compound; symmetry; functional; result
barium palladium selenide (BaPd₂Se₄); P2₁/m; r2SCAN+rVV10; single-crystal elastic constant C46 -3.9 GPa
CaEu2V2O8; R-3m; r2SCAN; "V_zz at the Ca nucleus -5.06 ×10²¹ V/m²; asymmetry parameter η of the Ca EFG tensor 0.00; magnitude of the Ca quadrupole coupling constant 5.00 MHz; highest ν_NQR(Ca) 1.07 MHz; V_zz at the Eu nucleus -30.4 ×10²¹ V/m²; asymmetry parameter η of the Eu EFG tensor 0.00"
Mg-Pt-Cu compound MgPt₂Cu; I4/mmm; r2SCAN; "closest Mg–Pt contact distance 2.70 Å; closest Pt–Cu contact distance 2.70 Å"
thorium protactinium oxide (ThPaO₄); R3̄m; r2SCAN; "closest Pa–O contact distance 2.37 Å; closest Th–O contact distance 2.41 Å"
TlIn(SeO₄)₂; C2/m; r2SCAN; "thallium 6s occupation number per atom 1.9; DOS-weighted average of E − E_VBM over occupied Tl 6s states -1.53 eV; thallium 6p occupation number per atom 0.4; DOS-weighted average of E − E_VBM over occupied Tl 6p states -2.48 eV; indium 5s occupation number per atom 0.5; DOS-weighted average of E − E_VBM over occupied In 5s states -6.10 eV"
scandium hafnium arsenide (Sc₂HfAs₃); I4/mmm; r2SCAN; "V_zz at the Sc nucleus 0.48 ×10²¹ V/m²; asymmetry parameter η of the Sc EFG tensor 0.00; magnitude of the Sc quadrupole coupling constant 2.55 MHz; highest ν_NQR(Sc) 0.546 MHz; V_zz at the Hf nucleus -7.67 ×10²¹ V/m²; asymmetry parameter η of the Hf EFG tensor 0.00"
rubidium lithium titanium selenide (Rb₂Li₂TiSe₄); P4₂/mcm; r2SCAN+rVV10; "V_zz at the Se nucleus 2.08 ×10²¹ V/m²; asymmetry parameter η of the Se EFG tensor 0.60"
Ca-La-Mg compound CaLa₃Mg₄; Pmmm; r2SCAN; "shear modulus 19.8 GPa; Young's modulus 49.1 GPa; ν 0.24; mass per unit volume 3.64 g/cm³; hydrostatic bulk modulus 31.7 GPa; universal anisotropy index (5G_V/G_R + K_V/K_R − 6) 2.6"
Sr₂AgCuS₂F₂; P4̄m2; r2SCAN; calculated E_g^dir 1.69 eV
Sc₆PS₂; C2/m; r2SCAN; "closest Sc–S contact distance 2.55 Å; closest Sc–P contact distance 2.56 Å"
C₂₀H₂₀AgF₆N₄Sb; I4̄; r2SCAN+rVV10; CBM effective mass 2.70 m_0
Ti-Cr-Ni compound Ti₂CrNi; P4/mmm; r2SCAN; E_form -0.17 eV per atom
rubidium praseodymium sulfide (RbPrS₂); R3̄m; r2SCAN+rVV10; "B/G 1.65; longitudinal sound velocity v_L 4.41 km s⁻¹; shear wave velocity 2.55 km s⁻¹; mean sound velocity v_m 2.84 km s⁻¹; Debye temperature θ_D 273 K; minimum lattice contribution to the thermal conductivity 0.55 W/mK"
palladium aluminum silicide (PdAl₄Si); R3̄m; r2SCAN; "imaginary part of the interband dielectric function at 3 eV 21; imaginary part of the interband dielectric function at 5 eV 6.1"
palladium gold phosphide (Pd₅AuP); P4/mmm; r2SCAN; absorptive part ε_2 of the interband dielectric function averaged from 800 to 2500 nm 45
EuHfSi2O7; C2; r2SCAN; "magnitude of the Eu spin magnetic moment with spin-orbit coupling 6.64 μB; spin contribution to the total magnetic moment with SOC 6.98 μB per formula unit"
Ca-Ag-Ga compound CaAg₃Ga₂; P6/mmm; r2SCAN; B_0 74 GPa
Ti-Mn-Rh compound Ti₃Mn₂Rh; P4/mmm; r2SCAN; "abs. cross section per particle volume (small sphere in water, 400–700 nm) 9.3 μm²/μm³; abs. cross section per particle volume (small sphere in water, 700–1350 nm) 4.0 μm²/μm³"
Ba-Ni-Pt-Sn compound Ba₂NiPt₄Sn₃; P4̄m2; r2SCAN; E_form -0.68 eV per atom
Zn-Ga-Sn compound Zn₃Ga₃Sn; P6₃/mmc; r2SCAN; "optical reflectivity R at 450 nm 86 %; optical reflectivity R at 550 nm 85 %; optical reflectivity R at 633 nm 86 %; optical reflectivity R at 650 nm 85 %"
KTlTaBr6; P-31c; r2SCAN+rVV10; net magnetic moment μ 0.11 μ_B/atom
Ag₃Mg(AsO₄)₂; P1; r2SCAN; E_form -1.13 eV per atom
radium nickel hydride (Ra₃Ni₂H₁₂); P3̄m1; r2SCAN; D(E_F) with spin-orbit interaction 0.08 per eV per atom
C₁₂H₂₄N₂O₆S₂V; P1; r2SCAN+rVV10; net magnetic moment μ 0.02 μ_B/atom